Simulation summary

With r²SCAN, we obtain for AuRhScZr (P4mm) a volume of 18 Å^3/atom.
Calculations on Fe₃O₁₂Sr₄Zn (Im-3m) with r2SCAN+U yield a volume of 11 Å^3/atom.
Calculations on AgGa₂Mg (P4/mmm) with r²SCAN yield a volume of 17 Å^3/atom.
With r²SCAN, we obtain for AgHf₂Ni₂ (P4/mbm) a volume of 16 Å^3/atom.
With r²SCAN, we obtain for CuMg₂Nb₂O₈ (C2/c) a volume of 11 Å^3/atom.
Calculations on CaCl₅InMn (C2/c) with r2SCAN+U+rVV10 yield a volume of 29 Å^3/atom.
Calculations on Cl₆MgRbSc (P-31c) with r2SCAN+rVV10 yield a volume of 29 Å^3/atom.
With r²SCAN, we obtain for Cu₂GeHf (Cmcm) a volume of 15 Å^3/atom.
Calculations on FeN₅Sr₆ (P6₃/mcm) with r²SCAN yield a volume of 21 Å^3/atom.
Calculations on Au₂YZn (Pnma) with r²SCAN yield a volume of 20 Å^3/atom.
With r²SCAN, we obtain for AgTc₂Ti₃ (P4/mmm) a volume of 16 Å^3/atom.
With r2SCAN+rVV10, we obtain for RbSe₂U (P6₃/mmc) a volume of 32 Å^3/atom.
With r2SCAN+rVV10, we obtain for Cl₄ORb₆ (R-3c) a volume of 32 Å^3/atom.
With r²SCAN, we obtain for AuFe₂Sc₅ (I4/mcm) a volume of 20 Å^3/atom.
With r2SCAN+rVV10, we obtain for C11H11N3O2 (Cc) a volume of 9 Å^3/atom.
Calculations on Pd₂Sn₂Y (P4/nmm) with r²SCAN yield a volume of 22 Å^3/atom.
With r²SCAN, we obtain for AuBa₆NPt₂ (R3) a volume of 37 Å^3/atom.
With r2SCAN+U, we obtain for Mn₂NiO₂₄P₆Ti₃ (R3) a volume of 12 Å^3/atom.
With r²SCAN, we obtain for MnPt₁₂Rh₃ (P4/mmm) a volume of 15 Å^3/atom.
With r²SCAN, we obtain for Ag₄Ba₂Ge₃In (P-4m2) a volume of 24 Å^3/atom.
Calculations on Mg₃NP (R-3c) with r²SCAN yield a volume of 14 Å^3/atom.
Calculations on Mg₂Rh₂Zr (Cmmm) with r²SCAN yield a volume of 19 Å^3/atom.
Calculations on AsCdInO₅ (C2/c) with r²SCAN yield a volume of 13 Å^3/atom.
Calculations on Na₂O₆Sr₃Zr (C2/m) with r²SCAN yield a volume of 15 Å^3/atom.
Calculations on GeHg₂Po₄ (I-4) with r2SCAN+rVV10 yield a volume of 35 Å^3/atom.
Calculations on Co₃Ga₂Ti (P4/mmm) with r²SCAN yield a volume of 12 Å^3/atom.
Calculations on Cu₅Mo (P4/mmm) with r²SCAN yield a volume of 12 Å^3/atom.
With r²SCAN, we obtain for Co2GaGe2 (P-3m1) a volume of 13 Å^3/atom.
Calculations on CoCuZr₂ (Amm2) with r²SCAN yield a volume of 17 Å^3/atom.
With r²SCAN, we obtain for Ag₈Ga₄La (I4/mmm) a volume of 18 Å^3/atom.
Calculations on CTiZr (C2/m) with r²SCAN yield a volume of 15 Å^3/atom.
With r²SCAN, we obtain for GeO₆PdRh (P4₂nm) a volume of 10 Å^3/atom.